## zirconium titanate [P2/c], (0 1 0)-oriented surface, 10.2 Å film
PBEsol+U results
remark: doubtful: it includes the strain energy of another functional's geometry
γ_surf: 0.81 J/m²

## magnesium monoxide [P6_3mc], (11-20)-oriented surface, 6.5 Å film
vdW-DF results
remark: doubtful: it includes the strain energy of another functional's geometry
γ_surf: 1.54 J/m²
experiment: MgO (Fm-3m): mean surface energy = 1 J/m² (298 K, in vacuum or inert gas)

## InSn [P-6m2], (11-20)-oriented surface, 9.7 Å film
LDA results
remark: doubtful: it includes the strain energy of another functional's geometry
γ_surf: 0.60 J/m²

## Cd3Zn2Se2Te3 [Imm2], (1 0 0)-oriented surface, 8.7 Å film
optB88-vdW results
remark: doubtful: it includes the strain energy of another functional's geometry
γ_surf: 0.34 J/m²

## antifluorite dilithium sulfide [Fm-3m], (1 1 0)-oriented surface, 10.1 Å film
LDA (VWN) results
remark: doubtful: it includes the strain energy of another functional's geometry
γ_surf: 0.63 J/m²

## RhNiSi4 [R-3m], (11-20)-oriented surface, 7.8 Å film
r2SCAN+rVV10 results
γ_surf: 1.59 J/m²

## HgZn2Se3 [Cc], (0 1 0)-oriented surface, 12.3 Å film
Stillinger-Weber (force field) results
γ_surf: 0.74 J/m²

## TiCoAl4 [Amm2], (0 1 0)-oriented surface, 7.8 Å film
r²SCAN results
γ_surf: 1.69 J/m²